Calculated properties

We ran optB88-vdW on Ni4GeSi3 in Pm (+1.5% uniaxial strain along [001]) and found that its density of states within about 0.2 eV of the Fermi energy is 0.281 states/eV per atom. When Co4FeDy in P-6m2 (-1% isotropic strain within the (0001) plane) is calculated with PBEsol, the density of states within about 0.2 eV of the Fermi energy is 2.021 states/eV per atom, the spin polarisation near the Fermi level is -78.77 %, the largest single-site spin moment (m_max) is 4.605 μ_B, the strain energy per atom is 2.116 meV atom⁻¹ and the average in-plane stress (σxx + σyy)/2 (tensile > 0) is -3.117 GPa. We ran MS2 on NbAg in P4/nmm (+0.5% biaxial strain in the (001) plane) and found that its density of states within about 0.2 eV of the Fermi energy is 0.760 states/eV per atom and its mean carrier speed at the Fermi energy is 4.093 10⁵ m/s. When AlB2 in P6/mmm ((0001) biaxial strain, ε∥ = -4.5%, ε⊥ = 0) is calculated with PBE, the density of states within about 0.2 eV of the Fermi energy is 0.123 states/eV per atom, the strain energy per atom is 75.10 meV atom⁻¹ and the average in-plane stress (σxx + σyy)/2 (tensile > 0) is -34.20 GPa. When Mo3LiS6 in P-3m1 is calculated with LDA, the density of states within about 0.2 eV of the Fermi energy is 0.556 states/eV per atom. We ran PBE+D4 on Al3Mg in Cmmm and found that its density of states within about 0.2 eV of the Fermi energy is 0.355 states/eV per atom. We ran PBEsol on rutile WO2 in P42/mnm and found that its density of states within about 0.2 eV of the Fermi energy is 0.248 states/eV per atom. When SnPb in R-3m (-3% isotropic strain within the (10-10) plane) is calculated with LDA, the density of states within about 0.2 eV of the Fermi energy is 0.487 states/eV per atom, the mean carrier speed at the Fermi energy is 14.32 10⁵ m/s and the average in-plane stress (σxx + σyy)/2 (tensile > 0) is -1.368 GPa. We ran BLYP on Pb5C3Ge2 in I-4m2 (under 3 GPa) and found that its density of states within about 0.2 eV of the Fermi energy is 0.326 states/eV per atom. When AlCo2IrTi2 in Amm2 is calculated with vdW-DF-cx, the density of states within about 0.2 eV of the Fermi energy is 0.765 states/eV per atom. We ran r2SCAN+rVV10 on IrPtGeSi in Pmn21 (under uniaxial strain of +1% in the [010] direction) and found that its density of states within about 0.2 eV of the Fermi energy is 0.136 states/eV per atom. We ran PBE on ordered Hf0.5Zr0.25Ti0.25N in Cm (-3% isotropic strain within the (001) plane) and found that its density of states within about 0.2 eV of the Fermi energy is 0.311 states/eV per atom. We ran LDA on BiAgAuPd in R-3m (under 10 GPa) and found that its density of states within about 0.2 eV of the Fermi energy is 0.278 states/eV per atom. We ran PBEsol on NiFeP2Br2 in Pm and found that its density of states within about 0.2 eV of the Fermi energy is 0.527 states/eV per atom. We ran PBEsol on ordered Ta0.25Nb0.75N in P-6m2 (+1.5% isotropic strain within the (0001) plane) (remark: doubtful) and found that its density of states within about 0.2 eV of the Fermi energy is 0.110 states/eV per atom. When Cd2SbCl in R3m is calculated with PBE+D3(BJ), the density of states within about 0.2 eV of the Fermi energy is 0.191 states/eV per atom, the mean carrier speed at the Fermi energy is 3.660 10⁵ m/s, the shear modulus (VRH average) is 4.31 GPa, the Young's modulus (Voigt–Reuss–Hill average) is 12.25 GPa, the elastic stiffness c11 is 48.32 GPa and the elastic stiffness c12 is 40.91 GPa.